Computed values

We ran r2SCAN+rVV10 on Hg2TeO4 (C2/c, #15) and found that its volume is 17 Å³ per atom.